Formula; Space group; Case; Functional; Remark; Theoretical band gap [eV]
orthorhombic Ir₅NbV₂; Amm2; -; optB88-vdW; -; 0.0
triclinic In₂Sb₂Se₃Te₃; P1; isolated sheet, number of layers: 2; PBEsol+D3(BJ); -; 0.0
trigonal Pd₂SSeTe₂; P3m1; isolated sheet, number of layers: 3; rVV10; -; 0.0
hexagonal MgSe₆Zn₅; P6̄2m; -; DFT-r2SCAN; doubtful; 0.7